DFT results

NaLa2FeO6 (space group R-3), neutral H interstitial, 30-atom cell, from the pure elements / GAM (remark: doubtful: it includes the strain energy of another functional's geometry) / defect formation energy -0.19 eV
CaTaNi6 (space group P4/mmm, #123) / N12 / volume 12.7 Å³ per atom
GeTe (space group R-3m), sheet, 1 layer / rVV10 / cleavage energy 0.37 J/m²
L10 NiFe (space group P4/mmm, #123), Fe-site Mn, sublattice concentration 1/16 / PBEsol / substitution energy 0.31 eV
Ca2AgZn2P3 (space group P63/mmc), neutral P-on-Zn antisite, 48-atom cell, from the pure elements / PBEsol / defect formation energy 2.28 eV
ScAuAg(100) slab (space group P4/nmm, #129), d_slab = 3.5 Å / r2SCAN / mean distance to the nearest neighbour 2.691 Å / distance between the film's outermost nuclei 3.173 Å / shortest distance between two atoms 2.672 Å
Ti3Sn (space group Pm-3m, #221), Ti-site Pt, sublattice concentration 1/24 / PET-OMat-S (machine-learned potential) / substitution energy -1.15 eV
LuWO4(010) slab (space group P2/c, #13), d_slab = 16.4 Å / PBEsol / work function 3.71 eV
TaPt3Se6Te2 (space group P3m1, #156) / r2SCAN / density of states within about 0.4 eV of the Fermi level 0.341 states/eV per atom
PtAgCu2 (space group P4/mmm, #123) / PBEsol / lowest optical phonon at the zone centre (negative if imaginary) 96.85 cm⁻¹
CsBF4 (cesium tetrafluoroborate) (space group Pnma, #62) / r²SCAN+D3(BJ)-ATM+SOC (remark: doubtful: it includes the strain energy of another functional's geometry) / energy of formation -3.27 eV per atom [observed: formation enthalpy = -1887.8 kJ/mol (298 K)]
Zn3S2Te (space group Imm2, #44) / HSE06 / calculated smallest direct gap 2.121 eV
Ti2In2N(11-20) slab (space group R-3m, #166), d_slab = 10.9 Å / AM05 (remark: doubtful: it includes the strain energy of another functional's geometry) / surface energy 1.45 J/m²
Mg5NiO6 (space group C2/m, #12), neutral missing O atom (site 2 of 2), 36 atoms/cell / PBEsol+DMFT / largest lasting moment of a d shell in the paramagnet 1.898 μB / largest instantaneous moment of a d shell 1.926 μB
rock-salt sodium hydride, neutral missing H atom, 54 atoms/cell / HSE06@PBE / calculated widest gap near the Fermi level 2.756 eV / calculated gap between filled and empty levels 1.549 eV / net spin moment of the cell 1 μB / largest spin moment on one atom 0.020 μB
Mg3Cd3Hg9PTe14 (space group Cm, #8) / r²SCAN+rVV10 / calculated gap between filled and empty levels 0.000 eV
V3Ni5 (space group Pbam, #55), vanadium-site Fe (next to 8 Ni and 4 V), sublattice concentration 1/12 / HSE06 (remark: doubtful: the average over energy may be far from the value at the Fermi level itself, and can even change the other way) / density of states within about 0.4 eV of the Fermi level 0.586 states/eV per atom
MoPd3 (space group R-3m, #166) / HSE06 (remark: doubtful: it includes the strain energy of another functional's geometry) / energy of formation -0.06 eV per atom
BaGa5 (space group P6/mmm, #191) / PBEsol / lowest optical phonon at the zone centre (negative if imaginary) 61.78 cm⁻¹
LaPd4Al (space group Cmmm, #65), La-site Sc, sublattice concentration 1/6 / HSE06 / density of states within about 0.4 eV of the Fermi level 0.294 states/eV per atom
InZrF5 (space group Cm, #8) / HSE06 / calculated band gap 4.28 eV
Ge5Si2C9 (space group Pm) / PBEsol / density of states within about 0.4 eV of the Fermi level 0.173 states/eV per atom
Ca3LaZn8 (space group P3), neutral Ca vacancy (next to 1 Ca, 3 La and 12 Zn), 36-atom cell, from the pure elements / r2SCAN / defect formation energy 0.95 eV
TaNbPd (space group P4/nmm, #129) / WC / calculated band gap 0.00 eV
B3 aluminum antimonide, Al-site Cr, sublattice concentration 1/16 / r²SCAN+rVV10 / net spin moment of the cell 3 μB / largest spin moment on one atom 3.559 μB
Ru2AgCuNi2 (space group Pm) / PBEsol / mean distance from Ni to its 12 nearest neighbours 2.624 Å
Rb4Ag2PAs (space group Amm2, #38) / HSE06 / volume 32.9 Å³ per atom
TiNb2Si6 (space group C222, #21), Si-site In (next to 4 Nb, 9 Si and 1 Ti), sublattice concentration 1/24 / r2SCAN / density of states within about 0.4 eV of the Fermi level 0.274 states/eV per atom
Ba4Cd4P4BrCl3 (space group R3m) / PET-MAD-S 1.6+D3(BJ) (machine-learned potential) / volume 29.0 Å³ per atom
Ti5Pt3 (space group Cmmm, #65), neutral missing Pt atom (next to 4 Pt and 8 Ti), Pt-rich environment, 32 atoms per supercell / r2SCAN / defect formation energy 3.39 eV
TaPdTe2 (space group P21/c, #14), sheet, 2L / LDA (remark: doubtful) / density of states within about 0.2 eV of the Fermi level 0.458 states/eV per atom
BaPdSn(001) slab (space group P213, #198), d_slab = 10.6 Å / HSE06 / calculated band gap 0.00 eV